DFT-PBEsol gives Al2NP [Pmc21] an E_form of -0.87 eV per atom.